Simulation summary

r²SCAN+rVV10 run on graphene-supported Ti_4 cluster, non-reacted adsorption configuration (remark: this method missed its lab check) finished: energy of the heaped or upright form less the flat-lying form = -0.38 eV
rev-vdW-DF2 run on a 4-atom Ta cluster on bare MgO(100), unreacted with the surface (remark: the same calculation in r2SCAN+rVV10 missed its lab check) finished: energy of the heaped or upright form less the flat-lying form = 0.83 eV
r²SCAN+rVV10 run on 3-atom Au cluster on the bare TiN(100) surface, non-reacted adsorption configuration (remark: this method missed its lab check) finished: energy of the heaped or upright form less the flat-lying form = 0.80 eV
rev-vdW-DF2 run on a 2-atom Mo cluster on hydroxylated α-Al2O3(0001), with 15.3 bridging OH per nm², unreacted with the surface (remark: the same calculation in r2SCAN+rVV10 missed its lab check; the flat form isn't level) finished: energy of the heaped or upright form less the flat-lying form = -0.20 eV
PBEsol run on cluster of 2 Au atoms on pristine, unpassivated wurtzite ZnO(101̄0), non-reacted adsorption configuration (remark: the same calculation in r2SCAN+rVV10 missed its lab check) finished: energy of the heaped or upright form less the flat-lying form = 0.78 eV
r²SCAN+rVV10 run on Zn6 cluster on W(110), non-reacted adsorption configuration (remark: this method missed its lab check; a larger cell may hold a lower, longer shape) finished: energy of the heaped or upright form less the flat-lying form = 1.20 eV
r²SCAN+rVV10 run on Pt_4 cluster supported on a WSe₂ monolayer, non-reacted adsorption configuration (remark: this method missed its lab check) finished: energy of the heaped or upright form less the flat-lying form = -1.59 eV
HSE06+D3(BJ)//r²SCAN+rVV10 run on Cu_6 on clean Ge(100)-p(2×2) with buckled dimers, non-reacted adsorption configuration (remark: the same calculation in r2SCAN+rVV10 missed its lab check; an atom lies within the surface) finished: energy of the heaped or upright form less the flat-lying form = -0.16 eV
rev-vdW-DF2 run on a 5-atom Ir cluster on α-cristobalite SiO2(101) with 4.9 F per nm², unreacted with the surface (remark: the same calculation in r2SCAN+rVV10 missed its lab check; a lower flat form between the capping groups may have been missed; the flat form may be barely stable, or a saddle; the flat form isn't level) finished: energy of the heaped or upright form less the flat-lying form = -1.05 eV
PBEsol run on Pt_6 cluster supported on a WS₂ monolayer, non-reacted adsorption configuration (remark: the same calculation in r2SCAN+rVV10 missed its lab check; the program warned about an electronic state) finished: energy of the heaped or upright form less the flat-lying form = -1.28 eV
RPBE run on Ir3 cluster on Rh(111), non-reacted adsorption configuration (remark: the same calculation in r2SCAN+rVV10 missed its lab check) finished: energy of the heaped or upright form less the flat-lying form = 0.94 eV
RPBE run on 5-atom Au cluster on the bare TiC(100) surface, non-reacted adsorption configuration (remark: the same calculation in r2SCAN+rVV10 missed its lab check) finished: energy of the heaped or upright form less the flat-lying form = -1.03 eV
PBEsol run on Nb_6 cluster supported on a MoS₂ monolayer, non-reacted adsorption configuration (remark: the same calculation in r2SCAN+rVV10 missed its lab check) finished: energy of the heaped or upright form less the flat-lying form = -2.09 eV
PBEsol run on Ag2 cluster on Al(111), non-reacted adsorption configuration (remark: the same calculation in r2SCAN+rVV10 missed its lab check) finished: energy of the heaped or upright form less the flat-lying form = 1.38 eV
PBEsol run on W_3/α-MoO₃(010) (clean surface), non-reacted adsorption configuration (remark: the same calculation in r2SCAN+rVV10 missed its lab check; an atom lies within the surface; may include a change of the surface itself; rests on an intact structure that is metastable against reacting with the surface; the flat form isn't level) finished: energy of the heaped or upright form less the flat-lying form = -0.47 eV
r²SCAN+rVV10 run on a 3-atom Co cluster on bare NiAl(110), unreacted with the surface (remark: this method missed its lab check) finished: energy of the heaped or upright form less the flat-lying form = 1.46 eV
r²SCAN+rVV10 run on 6-atom Mo cluster on the bare m-HfO₂(1̄11) surface, non-reacted adsorption configuration (remark: this method missed its lab check) finished: energy of the heaped or upright form less the flat-lying form = -1.33 eV
r²SCAN+rVV10 run on Co6 cluster on Ti(0001), non-reacted adsorption configuration (remark: this method missed its lab check; a larger cell may hold a lower, longer shape; the slab's magnetism may be an artefact; the heaped form may be barely stable, or a saddle; its magnetic state differs between methods) finished: energy of the heaped or upright form less the flat-lying form = 0.59 eV
PBEsol run on a 5-atom Ag cluster on Ru(0001), with a full layer of H in fcc hollows, unreacted with the surface (remark: the same calculation in r2SCAN+rVV10 missed its lab check) finished: energy of the heaped or upright form less the flat-lying form = -0.13 eV
rev-vdW-DF2 run on 3-atom platinum cluster supported on bare β-Si₃N₄(0001), non-reacted adsorption configuration (remark: the same calculation in r2SCAN+rVV10 missed its lab check; a much lower form may have been missed; the surface is metastable, as it has a lower form) finished: energy of the heaped or upright form less the flat-lying form = 3.46 eV
HSE06+D3(BJ)//r²SCAN+rVV10 run on a 6-atom Al cluster on monolayer 1T-PtSe2, unreacted with the surface (remark: the same calculation in r2SCAN+rVV10 missed its lab check; a larger cell may hold a lower, longer shape; rests on an intact structure that is metastable against reacting with the surface) finished: energy of the heaped or upright form less the flat-lying form = 0.36 eV
rev-vdW-DF2 run on Ru_3 cluster supported on a MoSe₂ monolayer, non-reacted adsorption configuration (remark: the same calculation in r2SCAN+rVV10 missed its lab check) finished: energy of the heaped or upright form less the flat-lying form = 0.06 eV
HSE06+D3(BJ)//r²SCAN+rVV10 run on Ti_6 on clean Si(100)-p(2×2) with buckled dimers, non-reacted adsorption configuration (remark: the same calculation in r2SCAN+rVV10 missed its lab check; an atom lies within the surface; a larger cell may hold a lower, longer shape; rests on an intact structure that is metastable against reacting with the surface; the program warned about an electronic state; the flat form isn't level) finished: energy of the heaped or upright form less the flat-lying form = 0.98 eV
PBEsol run on 3-atom Pd cluster on the bare AlN(101̄0) surface, non-reacted adsorption configuration (remark: the same calculation in r2SCAN+rVV10 missed its lab check) finished: energy of the heaped or upright form less the flat-lying form = 1.39 eV